Q: What does r2SCAN+rVV10 give for Sn-doped antipolar orthorhombic Pbca ZrO₂ with 6.25% of the cation sites occupied by Sn (clamped to the polar phase's (001) plane at -2% biaxial strain, in its own lowest orientation, one quasi-random Zr30Sn2O64 cell)?
A: The average Bader charge of Sn is 2.60 e, the average Bader charge of Zr is 2.69 e and the average Bader charge of O is -1.34 e.